Task: estimate the HSE06-D3(BJ)//r2SCAN+rVV10 with a ωB97M-V cluster correction result for the etch step (*Ge)2(*GeH)Ge• + CF3I(g) → (*Ge)2(*GeH)GeI + CF3(g) (the dangling bond taking I from CF3I) on Ge(100)-(2×1), with one H on each dimer atom (1.28 nm² cell) (remark: not checked against measurements).
Answer: binding energy of the reactant to the surface (negative if bound) -0.24 eV, ΣE(isolated products) − ΣE(isolated reactants) -0.38 eV, energy of reaction from infinitely separated reactants to surface-bound products prior to desorption -0.47 eV and desorption energy E_des of the volatile product 0.10 eV